First-principles data

- cubic Ir(110)/monoclinic ZrSe3(001) interface: r2SCAN+rVV10 (remark: this method failed a lab check: work of separation) work of separation 2.35 J/m²